Simulation summary

Calculations on diffusion of the pair of substitutional Sn and a vacancy on Si sites along the (211) twin boundary in C11b WSi2 with RPBE (remark: not checked against measurements) yield a [1-20] migration barrier of 2.23 eV, a [21-5] migration barrier of 2.23 eV and a minimum migration barrier over directions, relative to the bulk value of 1.36 eV.